DFT results

1T-SiTe2, -2% [11-20] uniaxial strain
functional: HSE06+D3(BJ)
calculated band gap: 0.00 eV

Mg5S2Te3 (space group I-4m2), +3.6% shear strain between [110] and [001]
functional: OFR2
calculated smallest direct gap: 2.571 eV

Y2CuAl (space group Fm-3m)
functional: rSCAN
volume: 22.6 Å³/atom

Hf2TiSe3Te3 (space group P3m1), +1.5% [11-20] uniaxial strain
functional: r²SCAN+D3(BJ)
remark: without LO-TO splitting
highest zone-center phonon: 267 cm-1